Simulation summary

clean (110) surface of molybdenum, band of the umbrella of CH3 bonded to Mo and Si (mixed with the antisymmetric deformation of CH3 bonded to Mo and Si; 2 modes per cell) at the reacting site before the step F* + SiMe3* → SiMe3F (earlier: SiMe3F dissociates at its bond to F), 1.1 nm² cell; rev-vdW-DF2 (remark: not checked against measurements); surface-normal component of the infrared intensity per cell 2.2 km/mol
splitting of surface-bound CH3CH2I into surface-bound C2H5 and I on the ruthenium (0001) surface already carrying 1.9 cyclopentadienyl ligands per square nanometer, 1.59 nm² cell; r2SCAN+rVV10//rev-vdW-DF2 (remark: not checked against measurements); ΔE_r (each adsorbed species calculated separately) -1.62 eV
B-Ta2O5 (space group C2/c), Pb on Ta's site; DD-RSH-CAM (remark: a further charge may be stable; this method missed its lab check); highest stable defect charge state 0.00 e
vitreous Nb2O5, reaction Nb-O + HCl → Nb-Cl + H-O of one molecule with one Nb-O bond, at one 1.87 Å bond picked for a low product, with the attacked Nb bonded to 5 O, and the leaving O to 2 Nb at an angle of 111° to the bond, in the product; r2SCAN+rVV10 (remark: a learned potential made the glass; other bonds change too; the molecule splits at another bond first; the attacked bond doesn't fully break); Bader charge on the attacked Nb atom 2.82 e; Bader charge of the leaving oxygen -1.27 e; Bader charge q of the Cl from the incoming molecule -0.57 e; Bader charge of the transferred hydrogen 0.66 e
zinc-blende ZnS, Pb_{Zn}, in its lowest form at each charge; HSE06 (remark: not checked against measurements); relaxation volume for q = +1, E_F at the VBM 22.1 Å^3; V_rel (q = +1, E_F = CBM) 32.2 Å^3; formation energy shift per percent of tensile biaxial (001) strain, q = +1, at E_F = E_V -85 meV/%; strain sensitivity of the charged-state formation energy at the VBM, q = +1, uniaxial tensile stress along [110], signed per unit tensile strain -43 meV/%
atomic S on the Ta(110) surface, 1.6 S atoms/nm², most stable site; rev-vdW-DF2; largest atomic displacement in the host lattice 0.11 angstrom; E_strain(host) 0.10 eV
ordered In0.25Al0.75As (space group P-43m), Zn_{In}, an ordered alloy, with the pure elements as reservoirs; r2SCAN with HSE06 band edges (remark: not checked against measurements); ΔH_f (E_F = E_VBM + E_g/2) 0.19 eV; most stable charge state with the Fermi level at midgap -1 e
aqueous oxidation of the Si-Si bond of Si(OH)3-Si(OH)3 (a cluster model of silicon) by peracetic acid, 3 further explicit waters, etchant at 1 mol/L, multistep oxidation; ωB97M-V/C-PCM//B3LYP-D4 (remark: this method missed its lab check); overall free-energy barrier ΔG‡ (25 °C, largest climb from the reactants or any earlier minimum) 90.1 kJ mol⁻¹; log₁₀(k_TST/s⁻¹) per bond (25 °C, [etchant] = 1 M) -3.0
the reactant complex of the gas-phase reaction Hf(CH3O)(MeCp)2(CH3) + HOSiH2OSiH2OH → Hf(OSiH2OSiH2OH)(CH3O)(MeCp)(CH3) + MeCpH, singlet; path: direct proton transfer from the second OH; second reactant: a molecular model of a pair of neighbouring silanols; surface modeled: silica; MeCpH: 1-methylcyclopentadiene; ωB97M-V//ωB97X-D3(BJ) (remark: not checked against measurements); H_rel (298 K, separated reactants as zero) -58.6 kJ mol⁻¹
amorphous Ga-Zn oxide (Ga:Zn = 5:1), O atom (bonded to 3 Ga; 3.84 Å from the defect) at interstitial H (charge +1; as a hydroxyl; nearest metals Ga at 2.3 Å, Zn at 2.4 Å, Zn at 2.8 Å, Ga at 3.0 Å and Ga at 3.3 Å); HSE06 on r2SCAN geometries (remark: such values missed their lab check; a learned potential made the glass); ¹⁷O C_Q 5.94 MHz
Ti(NMe2)4 adsorbed on chlorinated rutile TiO2(110), with 2.6 terminal Cl and 2.6 bridging Cl per nm², coverage 0.87 per nm², intact; RPBE-D3//r2SCAN+rVV10 (remark: not checked against measurements; the gap nearly closes, so it's sensitive to the cell and method; depends on the slab's thickness); energy of adsorption, negative when adsorption is favorable -1.16 eV
(111) face of bare rhodium, ordered monolayer of the phosphonic acid C6H2F5O3P (R-PO(OH)2 → RPO3H* + ½ H2, R = pentafluorophenyl), 4.02 molecules per nm², 2 per cell; rev-vdW-DF2 (remark: this kind of calculation missed its lab check); monolayer thickness (top atom of the uncoated surface to top atom of the molecules, excluding H) 8.6 angstrom